{"formula": "Cu3ZnAl2", "sg": "No. 74", "case": "(0 0 1) surface plane, 6.3 Å slab", "xc": "r2SCAN+rVV10", "remark": "doubtful", "near-Fermi-level density of states (DOS, window half-width ≈ 0.2 eV) [states/eV per atom]": 0.245}